At the PBEsol level, a (001)-cut slab of elemental potassium (≈8 Å thick, K → Pb substitution at the outermost K sites) (remark: doubtful) shows an electronic DOS in a window of about ±0.2 eV centered on the Fermi energy of 1.350 states/eV per atom.